Relaxed structures from a DFT study of the reaction GeH4(g) → GeH3* + H* (dissociative adsorption) at the two atoms of one dimer (bare As and bare As) on clean GaAs(001)-c(4×4)β

They can include metastable forms and reference structures, such as a clean host or a free molecule. Learned potentials proposed many of the starting structures, and made any amorphous part.

A slab (As38Ga24GeH16), relaxed in r2SCAN+rVV10 with the first 28 atoms held:
79
Lattice="11.2954 0 0 0 11.2954 0 0 0 27.5" pbc="T T F"
H 0.589 0.589 6
H 6.237 0.589 6
H 2.235 2.235 6
H 7.882 2.235 6
H 5.058 5.058 6
H 10.706 5.058 6
H 0.589 6.237 6
H 6.237 6.237 6
H 2.235 7.882 6
H 7.882 7.882 6
H 5.058 10.706 6
H 10.706 10.706 6
As 1.412 1.412 6.994
As 7.06 1.412 6.994
As 4.236 4.236 6.994
As 9.883 4.236 6.994
As 1.412 7.06 6.994
As 7.06 7.06 6.994
As 4.236 9.883 6.994
As 9.883 9.883 6.994
Ga 2.824 0 8.406
Ga 8.472 0 8.406
Ga 0 2.824 8.406
Ga 5.648 2.824 8.406
Ga 2.824 5.648 8.406
Ga 8.472 5.648 8.406
Ga 0 8.472 8.406
Ga 5.648 8.472 8.406
As 9.879 1.427 9.82
As 4.219 1.473 9.818
As 1.473 4.219 9.819
As 7.09 4.202 9.815
As 4.201 7.09 9.815
As 9.893 7.11 9.815
As 1.427 9.879 9.82
As 7.11 9.893 9.816
Ga 5.684 0.059 11.18
Ga 5.61 5.61 11.179
Ga 0.06 5.686 11.178
Ga 8.622 8.622 11.248
Ga 0.044 0.044 11.251
Ga 2.894 2.893 11.311
Ga 8.546 2.872 11.252
Ga 2.873 8.546 11.253
As 7.104 7.104 12.395
As 10.016 4.241 12.592
As 4.237 10.017 12.596
As 1.459 1.458 12.66
As 7.103 1.452 12.652
As 1.453 7.103 12.653
As 4.269 4.267 12.802
As 9.983 9.982 12.805
Ga 8.514 5.709 13.745
Ga 5.71 8.516 13.744
Ga 2.864 0.071 14.129
Ga 0.074 2.87 14.121
Ga 8.616 0.257 14.173
Ga 5.602 2.665 14.171
Ga 2.668 5.602 14.17
Ga 0.258 8.617 14.175
As 7.176 4.401 15.278
As 9.805 7.055 15.286
As 4.404 7.173 15.274
As 7.056 9.806 15.287
As 4.196 1.384 15.722
As 10.025 1.563 15.697
As 1.385 4.196 15.719
As 1.557 10.021 15.71
As 6.192 6.191 16.72
As 8.004 8.004 16.737
As 8.912 3.482 16.796
As 10.742 5.313 16.79
As 3.484 8.907 16.793
As 5.312 10.738 16.792
H 10.309 9.997 17.842
H 8.217 0.013 18.121
Ge 9.483 10.824 18.819
H 10.294 0.728 19.286
H 9.089 9.959 20.011

A slab (As38Ga24GeH16), relaxed in r2SCAN+rVV10 with the first 28 atoms held:
79
Lattice="11.2954 0 0 0 11.2954 0 0 0 27.5" pbc="T T F"
H 0.589 0.589 6
H 6.237 0.589 6
H 2.235 2.235 6
H 7.882 2.235 6
H 5.058 5.058 6
H 10.706 5.058 6
H 0.589 6.237 6
H 6.237 6.237 6
H 2.235 7.882 6
H 7.882 7.882 6
H 5.058 10.706 6
H 10.706 10.706 6
As 1.412 1.412 6.994
As 7.06 1.412 6.994
As 4.236 4.236 6.994
As 9.883 4.236 6.994
As 1.412 7.06 6.994
As 7.06 7.06 6.994
As 4.236 9.883 6.994
As 9.883 9.883 6.994
Ga 2.824 0 8.406
Ga 8.472 0 8.406
Ga 0 2.824 8.406
Ga 5.648 2.824 8.406
Ga 2.824 5.648 8.406
Ga 8.472 5.648 8.406
Ga 0 8.472 8.406
Ga 5.648 8.472 8.406
As 9.879 1.428 9.82
As 4.22 1.472 9.819
As 1.474 4.218 9.819
As 7.09 4.201 9.814
As 4.201 7.09 9.815
As 9.893 7.11 9.816
As 1.427 9.88 9.82
As 7.108 9.894 9.817
Ga 5.683 0.06 11.184
Ga 5.61 5.609 11.177
Ga 0.061 5.684 11.179
Ga 8.622 8.623 11.247
Ga 0.044 0.045 11.251
Ga 2.894 2.891 11.311
Ga 8.546 2.873 11.253
Ga 2.874 8.548 11.252
As 7.104 7.104 12.392
As 10.017 4.239 12.595
As 4.235 10.018 12.6
As 1.459 1.458 12.662
As 7.104 1.454 12.656
As 1.455 7.103 12.651
As 4.271 4.266 12.801
As 9.981 9.985 12.804
Ga 8.512 5.708 13.742
Ga 5.711 8.516 13.743
Ga 2.857 0.07 14.136
Ga 0.074 2.867 14.126
Ga 8.62 0.263 14.177
Ga 5.601 2.664 14.175
Ga 2.672 5.601 14.167
Ga 0.256 8.617 14.168
As 7.176 4.405 15.283
As 9.805 7.059 15.277
As 4.41 7.169 15.273
As 7.056 9.808 15.284
As 4.194 1.383 15.728
As 10.03 1.56 15.71
As 1.389 4.199 15.716
As 1.547 10.014 15.713
As 6.2 6.199 16.726
As 8.017 8.018 16.738
As 8.925 3.496 16.792
As 10.751 5.325 16.784
As 3.478 8.899 16.788
As 5.301 10.727 16.785
H 8.26 0.31 18.068
H 6.525 1.895 18.871
Ge 7.616 0.926 19.304
H 8.677 1.673 20.099
H 7.009 11.117 20.158

A slab (As38Ga24GeH16), relaxed in r2SCAN+rVV10 with the first 28 atoms held:
79
Lattice="11.2954 0 0 0 11.2954 0 0 0 27.5" pbc="T T F"
H 0.589 0.589 6
H 6.237 0.589 6
H 2.235 2.235 6
H 7.882 2.235 6
H 5.058 5.058 6
H 10.706 5.058 6
H 0.589 6.237 6
H 6.237 6.237 6
H 2.235 7.882 6
H 7.882 7.882 6
H 5.058 10.706 6
H 10.706 10.706 6
As 1.412 1.412 6.994
As 7.06 1.412 6.994
As 4.236 4.236 6.994
As 9.883 4.236 6.994
As 1.412 7.06 6.994
As 7.06 7.06 6.994
As 4.236 9.883 6.994
As 9.883 9.883 6.994
Ga 2.824 0 8.406
Ga 8.472 0 8.406
Ga 0 2.824 8.406
Ga 5.648 2.824 8.406
Ga 2.824 5.648 8.406
Ga 8.472 5.648 8.406
Ga 0 8.472 8.406
Ga 5.648 8.472 8.406
As 9.88 1.427 9.818
As 4.219 1.473 9.82
As 1.474 4.219 9.818
As 7.09 4.201 9.815
As 4.201 7.091 9.813
As 9.893 7.109 9.817
As 1.428 9.88 9.82
As 7.109 9.893 9.816
Ga 5.683 0.059 11.182
Ga 5.61 5.612 11.176
Ga 0.061 5.683 11.181
Ga 8.622 8.624 11.248
Ga 0.044 0.045 11.25
Ga 2.892 2.893 11.312
Ga 8.548 2.871 11.251
Ga 2.875 8.548 11.253
As 7.102 7.106 12.393
As 10.02 4.233 12.596
As 4.238 10.017 12.601
As 1.456 1.459 12.662
As 7.105 1.452 12.652
As 1.455 7.104 12.651
As 4.269 4.271 12.8
As 9.983 9.985 12.804
Ga 8.515 5.707 13.734
Ga 5.711 8.515 13.75
Ga 2.86 0.073 14.131
Ga 0.073 2.862 14.136
Ga 8.618 0.26 14.176
Ga 5.603 2.67 14.165
Ga 2.67 5.605 14.171
Ga 0.26 8.618 14.169
As 7.176 4.408 15.273
As 9.806 7.057 15.269
As 4.407 7.176 15.287
As 7.06 9.805 15.29
As 4.196 1.392 15.716
As 10.019 1.557 15.719
As 1.389 4.201 15.723
As 1.554 10.02 15.713
As 6.201 6.19 16.725
As 8.026 8.007 16.738
As 8.911 3.495 16.794
As 10.743 5.324 16.784
As 3.485 8.918 16.8
As 5.314 10.755 16.787
H 5.814 8.329 19.122
H 7.411 10.131 19.722
Ge 6.212 9.33 20.201
H 5.04 10.26 20.467
H 6.573 8.57 21.469
